Computed values

ZnMnCrTe3 (No. 156) | r2SCAN+rVV10 | maximum atomic magnetic moment μ_max: 4.44 μ_B | magnetization: 0.04 T | absolute value of the spin polarization at EF: 10 % | min(E_non-FM) − EFM: -72 meV per magnetic atom
Ba2GeTe2Se2 (No. 62) | r2SCAN+rVV10 | E_form: -1.39 eV atom⁻¹